We ran rev-vdW-DF2//r2SCAN+rVV10 on the reaction O-Zr(NEtMe)2(OH)* + H2O → O-Zr(NEtMe)(OH)2* + HNEtMe (co-reactant's ligand exchange; following O-H* + Zr(NEtMe)4 → O-Zr(NEtMe)3* + HNEtMe and then O-Zr(NEtMe)3* + H2O → O-Zr(NEtMe)2(OH)* + HNEtMe; the grafted Zr is bonded to one O and one OH of the surface) on hydroxylated α-cristobalite SiO2(101) (single silanols, 4.9 OH/nm²) (simulation cell of area 1.63 nm²) (remark: not checked against measurements) and found that its E_ads before reaction (negative = bound) is -0.81 eV, its reaction energy after byproduct desorption, relative to the separated reactants is -0.60 eV, its relative energy of the adsorbed product state before desorption (separated reactants = 0) is -1.46 eV and its energy required to desorb the gaseous product is 0.86 eV.